Computed values

compound; system; method; remark; ¹¹⁵In quadrupolar coupling constant C_Q [MHz]; electric field gradient asymmetry parameter
amorphous InGaZnO4; "In atom (bonded to 6 O; 3.77 Å from the defect) at an O vacancy holding one H (charge +1; as H on metal; the missing O was bonded to 3 In and 1 Zn; nearest metals Zn at 1.8 Å, In at 2.2 Å, In at 2.3 Å, In at 2.5 Å and Zn at 3.0 Å)"; DFT-r2SCAN; "such values missed their lab check, which had only other elements; a learned potential made the glass"; -279; 0.74